First-principles data

Within evGW0 from r²SCAN, Bi2MgTe4 (R-3m, #166) is found to have an E_g^dir (evGW₀) of 1.33 eV.

Within HSE06, Na3Ag3Sb2 (R-3m) is found to have a theoretical VBM–CBM gap of 0.65 eV.

Within r²SCAN, rhombohedral La2Ni7 is found to have a D_calc of 8.66 g/cc, an E_hull (compound itself excluded from the hull) of -1 meV per atom, an E_coh of 4.75 eV atom⁻¹ and a density of states at the Fermi energy of 0.66 per eV per atom. In experiments on La2Ni7 (Ce2Ni7 type, P63/mmc), the density is 8.36 g/cm³ (X-ray density, X-ray powder diffraction).

The (021) surface of As4S3 (Pnma, #62) was studied in r²SCAN+rVV10, where its surface energy per unit area equals 0.17 J/m2.

SrZn2N2 (P-3m1, #164) was studied in r²SCANh, where its average volume per atom equals 13.3 Å³/atom.

Hg2ZnTeS2 (Cmc21) was studied in r²SCAN+rVV10, where its average volume per atom equals 26.1 Å³/atom.

Within r²SCAN, MnCo3Ga2 (Cmmm) is found to have a formation energy per atom of -0.20 eV atom⁻¹.

The (110) surface of Ca2AlVO5 (Ima2) was studied in r²SCAN, where its surface energy per unit area equals 1.45 J/m2.

Mn2FeAsO6 (P2_1/c, #14) was studied in r²SCAN, where its formation energy per atom equals -1.66 eV atom⁻¹.

TiNi2Rh (P4/mmm, #123) was studied in r²SCAN, where its G equals 114 GPa and its Young's modulus equals 292 GPa.

Within diffusion Monte Carlo on cohesion (with LDA's fixed nodes, against r²SCAN), Rb2Sr(CO3)2 (R-3m, #166) is found to have a DMC correction to the cohesive energy of -0.05 eV atom⁻¹.

AgCoF5 (C2/c) was studied in r²SCAN+U, where its formation energy per atom equals -1.79 eV atom⁻¹.

Ho2Ta2C3 (C2/m, #12) was studied in r²SCAN (remark: 4f moments left out), where its total magnetic moment per atom equals 0.00 μB per atom.

Within r²SCAN+U, BaMn2O4 (Pbcm, #57) is found to have a D_calc of 5.55 g/cc and an E_hull (compound itself excluded from the hull) of 63 meV per atom.

KClO2 (Cmcm) was studied in HSE06, where its theoretical smallest direct gap equals 4.73 eV.

Within the RPA on formation and cohesion (on r²SCAN's orbitals), Mg2BN2Br (C2/c, #15) is found to have a formation energy in the random phase approximation of -1.26 eV atom⁻¹ and a RPA cohesive energy of 4.43 eV atom⁻¹.

La3RuIn (P6_3/mmc, #194) was studied in r²SCAN, where its D_calc equals 6.98 g/cc, its E_hull (compound itself excluded from the hull) equals -43 meV per atom, its E_coh equals 4.60 eV atom⁻¹ and its density of states at the Fermi energy equals 0.49 per eV per atom.

zinc-blende GaN (F-43m) was studied in GW (G0W0 from HSE06), where its theoretical VBM–CBM gap equals 3.65 eV. Experiment gives it a band gap of 3.3 eV (zincblende, 0 K, direct).

Y2Ir2Ge (Immm) was studied in derived from r²SCAN and from the RPA on formation and cohesion (on r²SCAN's orbitals), where its formation energy difference (RPA − DFT) equals 0.03 eV atom⁻¹.

The (001) surface of YMoC2 (Pnma) was studied in r²SCAN, where its work function equals 4.43 eV.

Within r²SCAN, Sr5Br8Cl2 (P4/n) is found to have a formation energy per atom of -2.52 eV atom⁻¹.

Within PBEsol+DMFT at 600 K with a fixed double counting, paramagnetic, Mg2MnFe3 (R-3m) (double counting: fixed, bands: pbesol, kelvin: 600) is found to have a DMFT spectral gap in the paramagnetic state of 0.0 eV, a largest screened local moment along one axis from paramagnetic DMFT of 2.96 μ_B and a largest unscreened (instantaneous) local moment along one axis within DMFT of 3.27 μ_B.

Within r²SCAN, W2Mn3Si (P6_3/mmc, #194) is found to have a D_calc of 12.23 g/cc, an E_hull (compound itself excluded from the hull) of 48 meV per atom, an E_coh of 5.19 eV atom⁻¹ and a density of states at the Fermi energy of 0.45 per eV per atom.

NiTeO3 (Pnma, #62) was studied in r²SCAN+U, where its G equals 66 GPa and its Young's modulus equals 166 GPa.

Within r²SCAN+U, 2H-BaNiO3 (P63/mmc) is found to have an incompressibility of 99 GPa.

perovskite ScVO3 (u: 8.0, double counting: following, bands: r2scan, kelvin: 600) was studied in r²SCAN+DMFT at 600 K with U = 8 eV, paramagnetic, where its DMFT spectral gap in the paramagnetic state equals 1.8 eV, its largest screened local moment along one axis from paramagnetic DMFT equals 1.92 μ_B and its largest unscreened (instantaneous) local moment along one axis within DMFT equals 2.11 μ_B.

Within r²SCAN, ReRh2Pt2 (C2/m) is found to have an incompressibility of 306 GPa.

Within r²SCAN, WC-type HfS is found to have a D_calc of 10.22 g/cc, an E_hull (compound itself excluded from the hull) of -152 meV per atom and a density of states at the Fermi energy of 0.06 per eV per atom.

Within HSE06, galena (PbS) is found to have a theoretical smallest direct gap of 0.80 eV and a bandgap calculated with spin–orbit coupling (SOC) of 0.30 eV. In experiments on it, the smallest direct gap is 0.41 eV (rocksalt, 300 K, direct) and the band gap is 0.4 eV (galena).

rock-salt LiCl (Fm-3m, #225) was studied in r²SCAN, where its D_calc equals 2.11 g/cc, its E_hull (compound itself excluded from the hull) equals -2017 meV per atom and its E_coh equals 3.51 eV atom⁻¹. As measured, LiCl (Fm-3m) has a density of 2.1 g/cm³ (298 K) and a cohesive energy of 3.58 eV per atom (NaCl type).

Within r²SCAN, the (011) surface of Fe2CuGe2 (Pmma) is found to have a surface energy per unit area of 1.54 J/m2.

Na3SbO4 (P2/c, #13) was studied in G0W0 from r²SCAN, before the exciton, where its theoretical G₀W₀ quasiparticle gap (excitonic effects neglected) equals 5.24 eV.